r²SCAN+rVV10 run on TlIrO3 (space group P63/mmc) finished: magnetic moment per atom = 0.00 μ_B/atom